Calculated properties

Calculations on BaAg(CO3)2 [C2/c] with HSE06 yield an ion-clamped dielectric constant of 4.64, a real part of the refractive index of 2.15, a birefringence δ of 0.840, a normal-incidence reflectivity from ε_∞ of 0.134 and an α_e of 16.9 Å³ per formula unit.

With HSE06, we obtain for potassium struvite (KMgPO4·6H2O) an ion-clamped dielectric constant of 2.18, a real part of the refractive index of 1.48, a birefringence δ of 0.006, a normal-incidence reflectivity from ε_∞ of 0.037 and an α_e of 15.4 Å³ per formula unit.

With r²SCAN+U and HSE06, we obtain for BaMo2O3(PO4)(P2O7) [Cc] an ion-clamped dielectric constant of 3.61, an ionic part of the relative permittivity of 7.27, a real part of the refractive index of 1.90, a birefringence δ of 0.212, a normal-incidence reflectivity from ε_∞ of 0.096 and an α_e of 30.2 Å³ per formula unit.

Measurements on Na2SbF5 (P212121) find a refractive index of 1.467 (at 589 nm, middle principal value). Calculations on orthorhombic sodium pentafluoroantimonate(III) (Na2SbF5) [P212121] with HSE06 yield an ion-clamped dielectric constant of 2.12, a real part of the refractive index of 1.46, a birefringence δ of 0.037, a normal-incidence reflectivity from ε_∞ of 0.035 and an α_e of 7.90 Å³ per formula unit.

Calculations on Ba2AlRuO6 [Fm-3m] with r²SCAN and HSE06 yield an ion-clamped dielectric constant of 5.45, an ionic part of the relative permittivity of 22.8, a real part of the refractive index of 2.33, a birefringence δ of 0.000, a normal-incidence reflectivity from ε_∞ of 0.160 and an α_e of 17.5 Å³ per formula unit.

Calculations on rhombohedral VScO3 [R-3] with r²SCAN+U and HSE06 yield an ion-clamped dielectric constant of 4.63, an ionic part of the relative permittivity of 13.0, a real part of the refractive index of 2.15, a birefringence δ of 0.101, a normal-incidence reflectivity from ε_∞ of 0.133 and an α_e of 7.15 Å³ per formula unit.

With r²SCAN, we obtain for tetragonal SrBaO2 [P4/mmm] (remark: has imaginary modes) an ion-clamped dielectric constant of 3.71, a real part of the refractive index of 1.93, a birefringence δ of 0.001, a normal-incidence reflectivity from ε_∞ of 0.100, an α_e of 8.79 Å³ per formula unit and a highest polar longitudinal optical phonon frequency of 450 cm⁻¹.

With HSE06, we obtain for monoclinic NiSnP2O8 [P21/m] an ion-clamped dielectric constant of 2.99, a real part of the refractive index of 1.73, a birefringence δ of 0.033, a normal-incidence reflectivity from ε_∞ of 0.071 and an α_e of 13.2 Å³ per formula unit.

Calculations on monoclinic CsMnF4·2H2O [C2/c] with HSE06 yield an ion-clamped dielectric constant of 2.16, a real part of the refractive index of 1.47, a birefringence δ of 0.052, a normal-incidence reflectivity from ε_∞ of 0.036 and an α_e of 10.3 Å³ per formula unit.

Calculations on orthorhombic Ir2NbYSb2 [Pmn21] with r²SCAN yield an ion-clamped dielectric constant of 16.3, an ionic part of the relative permittivity of 6.47, a real part of the refractive index of 4.04, a birefringence δ of 0.035, a normal-incidence reflectivity from ε_∞ of 0.364 and an α_e of 25.8 Å³ per formula unit.

Calculations on Ba2Sr3CaTe6 [C2/m] with HSE06 yield an ion-clamped dielectric constant of 5.41, a real part of the refractive index of 2.33, a birefringence δ of 0.003, a normal-incidence reflectivity from ε_∞ of 0.159 and an α_e of 65.3 Å³ per formula unit.

With r²SCAN+U and HSE06, we obtain for Ba2LaWO6 [C2/m] an ion-clamped dielectric constant of 4.56, an ionic part of the relative permittivity of 27.5, a real part of the refractive index of 2.13, a birefringence δ of 0.090, a normal-incidence reflectivity from ε_∞ of 0.131 and an α_e of 20.8 Å³ per formula unit.